Calculated properties

Calculations on LuPtIn [P-62m] (r2SCAN structure) with r²SCAN yield a ⟨vF⟩ of 5.23 ×10⁵ m/s.
Calculations on Cd3Au [P6_3cm] (relaxed using the r2SCAN functional) with r²SCAN yield a ⟨vF⟩ of 12.4 ×10⁵ m/s.
With HSE06, we obtain for cubic Ti2C (relaxed using the r2SCAN functional) a ⟨vF⟩ of 4.47 ×10⁵ m/s.
With r²SCAN, we obtain for SrCa2In2Ge [Cmcm] (r2SCAN structure, axes a < b < c) a ⟨vF⟩ of 5.23 ×10⁵ m/s.
With r²SCAN+SOC, we obtain for Pt2LaSi2 [P4/nmm] (relaxed using the r2SCAN functional) a ⟨vF⟩ of 5.21 ×10⁵ m/s.
Calculations on Tl3Ca7N2 [Cmmm] (geometry optimized at the r²SCAN level, axis convention c < a < b) with r²SCAN+SOC yield a ⟨vF⟩ of 3.89 ×10⁵ m/s.
With r²SCAN+SOC, we obtain for NaTl [Fd-3m] (r2SCAN structure) (remark: the lattice has imaginary phonons at 295 K in one or more functionals) a ⟨vF⟩ of 4.36 ×10⁵ m/s.
With HSE06, we obtain for NiZr3O [Cmcm] (r2SCAN-relaxed structure, a < c < b) a ⟨vF⟩ of 4.45 ×10⁵ m/s.
Calculations on MoTaN [P4/nmm] (relaxed using the r2SCAN functional) with HSE06 (remark: the lattice has imaginary phonons at 295 K in one or more functionals) yield a ⟨vF⟩ of 9.47 ×10⁵ m/s.
Calculations on rock-salt BiLu [Fm-3m] (relaxed using the r2SCAN functional) with LAK (remark: without dispersion, so weakly bound layers or chains may lie too far apart) yield a ⟨vF⟩ of 7.53 ×10⁵ m/s.
Calculations on NiTaB [Cmcm] (geometry optimized at the r²SCAN level, axis convention c < a < b) with HSE06 yield a ⟨vF⟩ of 5.28 ×10⁵ m/s.
Calculations on cubic perovskite AuCsCl3 (relaxed using the r2SCAN functional) with HSE06 (remark: without dispersion, so weakly bound layers or chains may lie too far apart) yield a ⟨vF⟩ of 10.0 ×10⁵ m/s.